Calculated properties

LAK ΔSCF on r2SCAN geometries run on In-Ga-Zn oxide (amorphous, 2:1:2 metal atomic ratio), In atom (with a share of the trapped electrons; neighbours O at 2.13, 2.13, 2.27, 2.48 and 2.59 Å; nearest metal Zn at 2.86 Å; 4.5 Å from the defect) at interstitial H (charge -1; as a hydroxyl; nearest metals Zn at 2.4 Å, Ga at 2.5 Å, Ga at 2.6 Å, In at 2.8 Å and Ga at 2.8 Å) (remark: not checked against measurements; a learned potential made the glass; the structure isn't a minimum in HSE06; it may ionize in a larger cell; metals trap two of the electrons, and in HSE06 such forms are almost never as stable as charge +1; includes a lasting rearrangement of the glass; without the cell's charged background, about 0.2 eV higher per unit of positive charge) finished: In 3d chemical shift in binding energy, referenced to the average of all In sites in the defect-free film = -0.52 eV
HSE06 ΔSCF on r2SCAN geometries run on In-Ga-Zn oxide (amorphous, 1:1:2 metal atomic ratio), In atom (with a share of the trapped electrons; neighbours O at 2.13, 2.16, 2.22 and 2.28 Å; nearest metal In at 2.94 Å; 2.8 Å from the defect) at interstitial H (charge -1; as a hydroxyl; nearest metals Zn at 2.3 Å, In at 2.5 Å, In at 2.8 Å, Zn at 2.8 Å and Ga at 3.1 Å) (remark: not checked against measurements; a learned potential made the glass; it may ionize in a larger cell; metals trap two of the electrons, and in HSE06 such forms are almost never as stable as charge +1; includes a lasting rearrangement of the glass; without the cell's charged background, about 0.2 eV higher per unit of positive charge) finished: In 3d chemical shift in binding energy, referenced to the average of all In sites in the defect-free film = -0.86 eV
r2SCAN ΔSCF run on amorphous In-Ga oxide (In:Ga = 3:1), In atom (with a share of the trapped electrons; neighbours O at 2.17, 2.25, 2.26, 2.28 and 2.42 Å; nearest metal In at 3.11 Å; 3.41 Å from the defect) at interstitial H (charge -1; as a hydroxyl; nearest metals In at 2.5 Å, In at 2.5 Å, In at 2.8 Å, In at 3.0 Å and In at 3.1 Å) (remark: not checked against measurements; a learned potential made the glass; it may ionize in a larger cell; metals trap two of the electrons, and in HSE06 such forms are almost never as stable as charge +1; includes a lasting rearrangement of the glass; without the cell's charged background, about 0.2 eV higher per unit of positive charge) finished: In 3d chemical shift in binding energy, referenced to the average of all In sites in the defect-free film = -0.29 eV
r2SCAN ΔSCF run on In-Ga-Zn oxide (amorphous, 1:2:1 metal atomic ratio), In atom (with a share of the trapped electrons; neighbours O at 2.16, 2.23, 2.32 and 2.35 Å; nearest metal Ga at 2.79 Å; 4.42 Å from the defect) at interstitial H (charge -1; as a hydroxyl; nearest metals Zn at 2.5 Å, Zn at 2.5 Å, Zn at 2.5 Å, Ga at 3.2 Å and Ga at 3.2 Å) (remark: not checked against measurements; a learned potential made the glass; metals trap two of the electrons, and in HSE06 such forms are almost never as stable as charge +1; includes a lasting rearrangement of the glass; without the cell's charged background, about 0.2 eV higher per unit of positive charge) finished: In 3d chemical shift in binding energy, referenced to the average of all In sites in the defect-free film = -0.35 eV
HSE06 ΔSCF run on non-crystalline HfO2 layer over a non-crystalline InGaZn4O7 underlayer, In atom (bonded to 6 O at 2.14 to 2.38 Å; 4.6 Å into the amorphous InGaZn4O7 from the interface) in a stack (remark: atoms' shifts narrowly missed their lab check; one small model of the interface) finished: In 3d binding energy shift relative to the average inside the amorphous InGaZn4O7 = 0.04 eV
r2SCAN ΔSCF run on low-density a-InGaZnO4 model with ρ = 4.75 g·cm⁻³, In atom (with a share of the trapped electrons; neighbours O at 2.09, 2.11, 2.22 and 2.33 Å; nearest metal In at 2.86 Å; 2.14 Å from the defect) at an O vacancy (charge 0; the missing O was bonded to 3 In; nearest metals In at 1.9 Å, In at 2.1 Å, In at 2.4 Å, Ga at 3.3 Å and Ga at 3.6 Å) (remark: not checked against measurements; a learned potential made the glass) finished: In 3d chemical shift in binding energy, referenced to the average of all In sites in the defect-free film = -0.08 eV
r2SCAN ΔSCF run on amorphous form of In2O3, In atom (neighbours O at 2.11, 2.14, 2.14, 2.16 and 2.43 Å; H at 1.89 Å; nearest metal In at 3.23 Å; 1.89 Å from the defect) at interstitial H (charge -1; as H on metal; nearest metals In at 1.9 Å, In at 1.9 Å, In at 2.6 Å, In at 2.6 Å and In at 3.8 Å) (remark: not checked against measurements; a learned potential made the glass; usually not the lowest form at this charge; without the cell's charged background, about 0.2 eV higher per unit of positive charge) finished: In 3d chemical shift in binding energy, referenced to the average of all In sites in the defect-free film = -0.28 eV
r2SCAN ΔSCF run on amorphous indium zinc oxide with an atomic In:Zn ratio of 1:3, In atom (neighbours O at 2.09, 2.13, 2.19, 2.20 and 2.28 Å; H at 2.00 Å; nearest metal Zn at 2.82 Å; 2.0 Å from the defect) at interstitial H (charge -1; as H on metal; nearest metals In at 2.0 Å, In at 2.1 Å, Zn at 2.4 Å, Zn at 2.6 Å and Zn at 2.7 Å) (remark: not checked against measurements; a learned potential made the glass; usually not the lowest form at this charge; without the cell's charged background, about 0.2 eV higher per unit of positive charge) finished: In 3d chemical shift in binding energy, referenced to the average of all In sites in the defect-free film = -0.37 eV
LAK ΔSCF on r2SCAN geometries run on amorphous In-Ga-Zn oxide (In:Ga:Zn = 2:1:3), In atom (with a share of the trapped electrons; neighbours O at 2.08, 2.09, 2.34 and 2.46 Å; nearest metal Ga at 2.62 Å; 2.65 Å from the defect) at interstitial H (charge -1; as a hydroxyl; nearest metals Zn at 2.4 Å, Zn at 2.5 Å, In at 2.6 Å, In at 2.6 Å and In at 2.7 Å) (remark: not checked against measurements; a learned potential made the glass; metals trap two of the electrons, and in HSE06 such forms are almost never as stable as charge +1; includes a lasting rearrangement of the glass; without the cell's charged background, about 0.2 eV higher per unit of positive charge) finished: In 3d chemical shift in binding energy, referenced to the average of all In sites in the defect-free film = -0.02 eV
r2SCAN ΔSCF run on amorphous indium gallium oxide with an atomic In:Ga ratio of 1:2, In atom (with a share of the trapped electrons; neighbours O at 2.22, 2.27, 2.29, 2.31, 2.35 and 2.44 Å; nearest metal Ga at 2.62 Å; 2.78 Å from the defect) at interstitial H (charge -1; as a hydroxyl; nearest metals Ga at 2.3 Å, Ga at 2.6 Å, Ga at 2.7 Å, In at 2.8 Å and Ga at 3.1 Å) (remark: not checked against measurements; a learned potential made the glass; metals trap two of the electrons, and in HSE06 such forms are almost never as stable as charge +1; includes a lasting rearrangement of the glass; without the cell's charged background, about 0.2 eV higher per unit of positive charge) finished: In 3d chemical shift in binding energy, referenced to the average of all In sites in the defect-free film = -0.41 eV
LAK ΔSCF on r2SCAN geometries run on In-Ga-Zn oxide (amorphous, 4:2:3 metal atomic ratio), In atom (neighbours O at 2.07, 2.17, 2.18, 2.23, 2.26 and 2.35 Å; nearest metal Zn at 3.17 Å; 2.71 Å from the defect) at interstitial H (charge +1; as a hydroxyl; nearest metals In at 2.6 Å, In at 2.6 Å, In at 2.7 Å, Ga at 2.8 Å and In at 3.0 Å) (remark: not checked against measurements; a learned potential made the glass; without the cell's charged background, about 0.2 eV higher per unit of positive charge) finished: In 3d chemical shift in binding energy, referenced to the average of all In sites in the defect-free film = 0.27 eV
r2SCAN ΔSCF run on amorphous indium gallium oxide with an atomic In:Ga ratio of 1:1, In atom (with a share of the trapped electrons; neighbours O at 2.12, 2.14 and 2.16 Å; H at 2.11 Å; nearest metal In at 2.83 Å; 2.11 Å from the defect) at an O vacancy holding one H (charge -1; as H on metal; the missing O was bonded to 2 In and 1 Ga; nearest metals Ga at 1.7 Å, In at 2.3 Å, In at 2.4 Å, Ga at 3.1 Å and In at 3.2 Å) (remark: not checked against measurements; a learned potential made the glass; metals trap two of the electrons, and in HSE06 such forms are almost never as stable as charge +1; without the cell's charged background, about 0.2 eV higher per unit of positive charge) finished: In 3d chemical shift in binding energy, referenced to the average of all In sites in the defect-free film = -0.15 eV